{"compound": "one HCl molecule on free-standing monolayer h-BN with a triangular 16-atom hole (ten B and six N) whose 12 rim atoms are replaced by O", "system": "at the permeation transition state, relaxed defect with two inequivalent sides, one labeled upper", "method": "r2SCAN+rVV10", "remark": "within the noise", "4th highest harmonic frequency from the guest-only partial Hessian [1/cm]": 42, "5th highest harmonic frequency from the guest-only partial Hessian [1/cm]": 39, "imaginary frequency along the path in the rigid-sheet approximation [1/cm]": 69}
{"compound": "one S atom on free-standing graphene bearing a 21.8° tilt boundary built from pentagons and heptagons", "system": "as landed", "method": "r2SCAN+rVV10", "harmonic frequency of the adsorbate's highest mode (frozen substrate) [1/cm]": 357, "harmonic vib. freq. of the guest (2nd highest, frozen host) [1/cm]": 197, "3rd largest harmonic wavenumber from the guest-only partial Hessian (sheet fixed) [1/cm]": 189}